According to r2SCAN on r2SCAN+rVV10 geometries, one Kr atom in amorphous InGaZnO4 (at one cell's bottleneck, in a ring of 3 Ga, 2 In, 1 Zn and 6 O atoms, centred 0.95 Å from the nearest atom of the undisturbed glass, closest contact Kr to Zn 2.45 Å) (remark: not checked against measurements; a learned potential made the glass; bonds of the glass change; one of the path's saddles is unconfirmed, so the barrier may be too low; a lower path may be missing; the energy may include a settling of the glass) has a diffusion barrier (highest point on the lowest-barrier path through the glass, relative to the lowest-energy site) of 2.63 eV. According to rev-vdW-DF2 on r2SCAN+rVV10 geometries, one CH4 molecule in amorphous phase of GeSe2 (at the migration bottleneck of one glass model, centred 1.84 Å from the nearest atom before gas insertion, tightest contact 2.52 Å from guest H to host Se) (remark: not checked against measurements; a learned potential made the glass; the gas only turns or shifts at the saddle; the barrier is only a lower bound for its path; a lower path may be missing; counted from a lower form of the glass) has a diffusion barrier (highest point on the lowest-barrier path through the glass, relative to the lowest-energy site) of 1.16 eV.